Simulation summary

DFT (r2SCAN) run on Si(110) covered by Hf5Si3, with Y segregation finished: interfacial energy per unit area (γ_int) = 0.39 J/m2
r²SCAN+rVV10 with HSE06 band edges run on Fm-3m LaSe(100) on R-3c Cr2O3(10-11) (remark: this method failed a lab check: a barrier's change between two metals on one substrate) finished: Schottky barrier to the conduction band = 1.78 eV, Schottky barrier to the valence band = 2.76 eV
r²SCAN+rVV10 run on TbAs(100) (Fm-3m) grown on GaN(110) (F-43m) (remark: this method failed a lab check: work of separation) finished: work of separation per unit area = 1.01 J/m2
a dielectric-dependent hybrid + spin-orbit coupling run on interface of LaAlxLu1−xO3 (x = 0.5) with SrxPb1−xSnO3 (x = 0.5), (001) orientation, at the in-plane lattice constant of LaAl0.5Lu0.5O3 finished: valence band offset ΔE_v (positive if lower in Sr0.5Pb0.5SnO3) = -0.365 eV, calculated E_g(LaAl0.5Lu0.5O3) = 6.499 eV, calculated E_g(Sr0.5Pb0.5SnO3) = 3.372 eV
r²SCAN+rVV10 run on R-3c Ga2O3(01-12) on Fm-3m ZrO2(110) finished: work of separation per unit area = 2.02 J/m2, closest atomic contact across the interface = 1.88 Å, interface dipole potential = 0.98 eV
r²SCAN+rVV10 run on BaAg5(0001) (P6/mmm) grown on CdS(11-20) (P6_3mc) (remark: this method failed a lab check: work of separation) finished: work of separation per unit area = 1.10 J/m2
r²SCAN+rVV10 run on I4/mcm Ta2Ni(110) on Fm-3m GeTe(111) (remark: this method failed a lab check: work of separation) finished: work of separation per unit area = 3.28 J/m2
r²SCAN+rVV10 with HSE06 band edges run on ZnS(110) (F-43m)/HfSiO4(101) (I4_1/amd) finished: valence band offset ΔE_v (positive if lower in HfSiO4) = 2.21 eV, conduction band offset ΔE_c (positive if lower in HfSiO4) = -1.67 eV
r²SCAN+rVV10 run on Fm-3m NiSi2(110) on Pm-3m BaSnO3(100) (remark: this method failed a lab check: work of separation) finished: work of separation per unit area = 1.42 J/m2
DFT (r2SCAN) run on 4H-SiC(000-1) covered by Zn finished: interfacial energy per unit area (γ_int) = 1.62 J/m2
r²SCAN with HSE06 band edges run on Ti3Fe gate electrode on a-HfSiO4 (remark: a learned potential made the glass; doubtful) finished: Schottky barrier to the valence band = 4.967 eV
r²SCAN+rVV10 with HSE06 band edges run on Cmcm CaTi2O4(010) on P21/c SrBiO3(011) (remark: this method failed a lab check: a barrier's change between two metals on one substrate) finished: Schottky barrier to the conduction band = 0.60 eV, Schottky barrier to the valence band = 0.49 eV